{"formula": "cubic FeRhBe2", "sg": "Fm-3m", "case": "double counting: fixed, bands: pbesol, kelvin: 600", "xc": "PBEsol+DMFT at 600 K with a fixed double counting", "magnetic-ion character at the poorer band edge in DMFT, set to 0 if gapless or if a wide band determines the gap [%]": 0.00}
{"formula": "TiTaO3", "sg": "Pmn21", "xc": "r²SCAN+U", "enthalpy of formation [eV/atom]": -2.89}
{"formula": "orthorhombic CsNiO2", "sg": "Cmce", "xc": "r2SCAN", "density ρ [g/cm^3]": 4.94, "energy relative to competing phases [meV atom⁻¹]": 70, "E_coh [eV/atom]": 4.01}
{"formula": "monoclinic Co2Al2S5", "sg": "Pm", "xc": "r²SCAN+rVV10", "cell volume per atom [Å³ per atom]": 18.8}
{"formula": "orthorhombic TiIn2Sn", "sg": "Pbam", "xc": "r2SCAN", "enthalpy of formation [eV/atom]": -0.20}
{"formula": "Co2NbTe6", "sg": "P63/mmc", "xc": "r2SCAN", "cell volume per atom [Å³ per atom]": 24.9}
{"formula": "orthorhombic Ti3SiO", "sg": "Cmcm", "xc": "r2SCAN", "density ρ [g/cm^3]": 4.81, "energy relative to competing phases [meV atom⁻¹]": -15, "E_coh [eV/atom]": 5.91, "DOS(E_F) [per eV per atom]": 0.38}
{"formula": "GdIn2O4", "sg": "P21/m", "xc": "r2SCAN", "cell volume per atom [Å³ per atom]": 14.9}